First-principles data

pristine iridium (111) substrate, surface Ir atom (bonded to 9 Ir, and to C and Co of the adsorbate; 0.1 Å above the adsorbate-free surface's top heavy atom; one of 3 alike) beside intact adsorbed dicobalt hexacarbonyl tert-butylacetylene, θ = 0.63 nm⁻² / r2SCAN+rVV10 (remark: partly dissociated, with a bond stretched by over 18%; at best metastable, as a reacted form is lower) / min. Ir-Ir bond distance 2.69 Å / maximum Ir–Ir bond length 2.83 Å / surface–adsorbate Ir–C bond length 2.04 Å / surface–adsorbate Ir–Co bond length 2.56 Å